HfSi2 (Cmcm), stoichiometric composition by PBEsol + transition-state theory with r2SCAN vibrations (remark: the same calculation in r2SCAN missed its lab check on diffusion in compounds; a lower path may exist) -> Ea of the net-transport (non-tracer) diffusivity of Hf along b at 300 °C 5.99 eV, log₁₀ of the b-axis Hf diffusivity for net mass transport (not the tracer diffusivity) in cm²/s at 100 °C -80.4, log₁₀ of the b-axis Hf diffusivity for net mass transport (not the tracer diffusivity) in cm²/s at 300 °C -52.2, log₁₀ of the b-axis Hf diffusivity for net mass transport (not the tracer diffusivity) in cm²/s at 400 °C -44.4